Calculated properties

CSi₇ (P-43m); MACE-MPA-0 (machine-learned potential); Voigt–Reuss–Hill shear modulus 39.17 GPa; E_VRH 101.2 GPa; enthalpy of mixing ΔH_mix with respect to pure Fd-3m silicon and Fd-3m carbon 169.5 meV/atom; Voigt-Reuss-Hill Poisson ratio ν_VRH 0.293; empirically estimated Vickers hardness 5.914 GPa; vL (polycrystal) 7.312 km s⁻¹
Mo3Se2S4 (P1); PET-MAD-S 1.6+D3(BJ) (machine-learned potential); Voigt–Reuss–Hill shear modulus 34.09 GPa; E_VRH 81.93 GPa; max. Γ phonon freq. (computed cell) 419.5 cm-1; ΔE_mix vs. R3m MoSe₂ and R3m MoS₂ -0.160 meV/atom
ordered In₀.₂Ga₀.₄Al₀.₄As₀.₂P₀.₈ (Cm); GFN1-xTB (tight binding); Voigt–Reuss–Hill shear modulus 34.68 GPa; E_VRH 89.19 GPa; max. Γ phonon freq. (computed cell) 412.2 cm-1; Voigt-Reuss-Hill Poisson ratio ν_VRH 0.286; empirically estimated Vickers hardness 5.236 GPa; vL (polycrystal) 5.575 km s⁻¹
Al₃Cu (Pm-3m); EAM (force field); Voigt–Reuss–Hill shear modulus 75.33 GPa; E_VRH 198.9 GPa; enthalpy of mixing ΔH_mix with respect to pure Fm-3m aluminum and Fm-3m copper -120.1 meV/atom; Voigt-Reuss-Hill Poisson ratio ν_VRH 0.320; vL (polycrystal) 8.071 km s⁻¹; speed of sound (shear waves, polycrystal) 4.150 km s⁻¹
GaAl2P3 (P3m1); PBEsol; Voigt–Reuss–Hill shear modulus 48.14 GPa; E_VRH 121.8 GPa; second-order elastic constant C11 160.0 GPa; second-order elastic constant C12 54.70 GPa; second-order elastic constant C13 44.68 GPa; second-order elastic constant C33 169.5 GPa
Bi₄O₄SeTe (Cmmm); SevenNet-0 (machine-learned potential); Voigt–Reuss–Hill shear modulus 29.41 GPa; E_VRH 77.44 GPa; max. Γ phonon freq. (computed cell) 418.6 cm-1; ΔE_mix vs. I4/mmm Bi₂O₂Se and I4/mmm Bi₂O₂Te 5.522 meV/atom; Voigt-Reuss-Hill Poisson ratio ν_VRH 0.317; vL (polycrystal) 3.448 km s⁻¹
CHf₂N₃Zr₂ (R3m); MACE-MPA-0 (machine-learned potential); Voigt–Reuss–Hill shear modulus 153.7 GPa; E_VRH 386.1 GPa; second-order elastic constant C11 465.2 GPa; second-order elastic constant C12 160.0 GPa; second-order elastic constant C13 172.8 GPa; second-order elastic constant C33 435.5 GPa
magnesium metagermanate (C2/m); rigid-ion Morse (force field); Voigt–Reuss–Hill shear modulus 66.73 GPa; E_VRH 169.7 GPa; max. Γ phonon freq. (computed cell) 886.1 cm-1; Voigt-Reuss-Hill Poisson ratio ν_VRH 0.271; vL (polycrystal) 6.997 km s⁻¹; speed of sound (shear waves, polycrystal) 3.919 km s⁻¹; vs expt.: MgGeO3 (ilmenite structure, R-3): longitudinal speed of sound = 7.97 km/s (polycrystal), transverse speed of sound = 4.21 km/s (polycrystal)
ordered W₀.₅Mo₀.₅N (P3m1); SevenNet-l3i5 (machine-learned potential); Voigt–Reuss–Hill shear modulus 57.78 GPa; E_VRH 162.5 GPa; second-order elastic constant C11 360.5 GPa; second-order elastic constant C12 194.2 GPa; second-order elastic constant C13 245.3 GPa; second-order elastic constant C33 617.6 GPa
Pb₃SSe₄Sn₂ (R3m); MACE-MPA-0 (machine-learned potential); Voigt–Reuss–Hill shear modulus 20.63 GPa; E_VRH 53.76 GPa; second-order elastic constant C11 72.04 GPa; second-order elastic constant C12 28.24 GPa; second-order elastic constant C13 36.94 GPa; second-order elastic constant C33 60.98 GPa
In3GaAs2Sb2 (Pmm2); PBEsol (remark: doubtful); Voigt–Reuss–Hill shear modulus 24.36 GPa; E_VRH 62.90 GPa; Voigt-Reuss-Hill Poisson ratio ν_VRH 0.291; empirically estimated Vickers hardness 3.678 GPa; vL (polycrystal) 3.838 km s⁻¹; speed of sound (shear waves, polycrystal) 2.083 km s⁻¹
beta-tin(IV) nitride (P6₃/m); PET-OMat-S (machine-learned potential); Voigt–Reuss–Hill shear modulus 29.67 GPa; E_VRH 81.65 GPa; second-order elastic constant C11 148.2 GPa; second-order elastic constant C12 99.36 GPa; second-order elastic constant C13 64.47 GPa; second-order elastic constant C33 240.3 GPa; vs expt.: Sn3N4 (γ, spinel, Fd-3m): shear modulus = 64 GPa (nanoindentation)